We ran r2SCAN+rVV10//rev-vdW-DF2 on *CH3C(C)CHC(CH2)CH3 + *O → *CH3C(C)CHC(CH)CH3 + *OH on Ru(0001) (remark: the same calculation in rev-vdW-DF2 missed its lab check) and found that its activation barrier with respect to the separately adsorbed reactants is 1.59 eV. We ran RPBE//rev-vdW-DF2 on the reaction step from Al(CH3)2* and MoOF4* to Al(CH3)2F* and MoOF3* on the Mo(110) facet (remark: only an estimate, as no saddle converged) and found that its activation barrier with respect to the separately adsorbed reactants is 0.34 eV. We ran optB88-vdW//rev-vdW-DF2 on the reaction Co(iPr-amd)* + O* → Co(CH3CH(CH2)NC(CH3)NCH(CH3)CH3)* + OH* on Co(0001) (iPr-amd: N,N'-diisopropylacetamidinate) (remark: the same calculation in rev-vdW-DF2 missed its lab check) and found that its activation barrier with respect to the separately adsorbed reactants is 1.60 eV. When the surface reaction C5H5* + O* → cyclo[CCHCHCHCH]* + OH* over Ir(211) is calculated with r2SCAN+rVV10//rev-vdW-DF2 (remark: the same calculation in rev-vdW-DF2 missed its lab check), the activation barrier with respect to the separately adsorbed reactants is 1.81 eV. We ran r2SCAN+rVV10//rev-vdW-DF2 on the reaction 2 NH* → NH2* + N* on N/Ti-terminated TiN(100) (remark: the same calculation in rev-vdW-DF2 missed its lab check) and found that its activation barrier with respect to the separately adsorbed reactants is 1.25 eV. When the reaction HfI* + H* → Hf* + HI* on Si-terminated HfSi(210) (axes b < c < a) is calculated with RPBE//rev-vdW-DF2 (remark: only an estimate, as no saddle converged), the activation barrier with respect to the separately adsorbed reactants is 2.76 eV. We ran RPBE//rev-vdW-DF2 on *CH2CHCHCH2O + *O → *CH2CHCHCHO + *OH on Rh(111) (remark: a lower path, on which other bonds change too, may exist; only an estimate, as no saddle converged) and found that its activation barrier with respect to the separately adsorbed reactants is 1.30 eV. When the reaction H2* + Cl* → HCl* + H* on Si-terminated C49-TiSi2(021) (axes a < c < b) is calculated with RPBE//rev-vdW-DF2, the activation barrier with respect to the separately adsorbed reactants is 1.49 eV. We ran RPBE//rev-vdW-DF2 on IrCl(CO)3* + AlCl2* -> Ir(CO)3* + AlCl3* on Al/Ir-terminated IrAl (110) (remark: only an estimate, as no saddle converged; the top lies below the separated reactants or products) and found that its activation barrier with respect to the separately adsorbed reactants is -0.10 eV. When the reaction of adsorbed SiCH3 with adsorbed H to give adsorbed CH4 and adsorbed Si on the Si-terminated (10-12) surface of NbSi2 is calculated with rev-vdW-DF2 (remark: this method missed its lab check), the activation barrier with respect to the separately adsorbed reactants is 2.28 eV. We ran r2SCAN+rVV10//rev-vdW-DF2 on AlH(CH3)2Cl* + NiCl* -> AlH(CH3)Cl* + Ni(CH3)Cl* on Al/Ni-terminated NiAl (110) (remark: the same calculation in rev-vdW-DF2 missed its lab check; the path may rise further; only an estimate, as no saddle converged) and found that its activation barrier with respect to the separately adsorbed reactants is 0.35 eV. When the reaction Ir(acac)2* + H* → Ir(acac)* + Hacac* on Si-terminated IrSi(011) (axes b < a < c) (Hacac: acetylacetone (enol), acac: acetylacetonate) is calculated with r2SCAN+rVV10//rev-vdW-DF2 (remark: the same calculation in rev-vdW-DF2 missed its lab check; a much lower path may exist; only an estimate, as no saddle converged), the activation barrier with respect to the separately adsorbed reactants is 2.11 eV. We ran optB88-vdW//rev-vdW-DF2 on the reaction Mo((CH3)3CN)2(N(CH3)2)2(NH)* + H* → Mo((CH3)3CN)2(N(CH3)2)(NH)* + HN(CH3)2* on Mo/N-terminated β-Mo2N(001) (remark: the same calculation in rev-vdW-DF2 missed its lab check) and found that its activation barrier with respect to the separately adsorbed reactants is 1.64 eV. When *CH3N(CH3)CH2C(CH2)O + *O → *CH3N(CH2)CH2C(CH2)O + *OH on Cu(111) is calculated with r2SCAN+rVV10//rev-vdW-DF2 (remark: the same calculation in rev-vdW-DF2 missed its lab check), the activation barrier with respect to the separately adsorbed reactants is 1.10 eV. When Al(CH3)2ClF* + RhF5* -> Rh(CH3)F5* + Al(CH3)ClF* on Al/Rh-terminated RhAl (110) is calculated with optB88-vdW//rev-vdW-DF2 (remark: the same calculation in rev-vdW-DF2 missed its lab check; only an estimate, as no saddle converged; further bonds break past the saddle; the top lies below the separated reactants or products), the activation barrier with respect to the separately adsorbed reactants is 0.92 eV. We ran r2SCAN+rVV10//rev-vdW-DF2 on the surface reaction NH* + O* → OH* + N* on the Si-terminated NiSi2(111) surface (remark: the same calculation in rev-vdW-DF2 missed its lab check; a lower minimum lies just before the saddle; the top lies below the separated reactants or products) and found that its activation barrier with respect to the separately adsorbed reactants is -0.16 eV.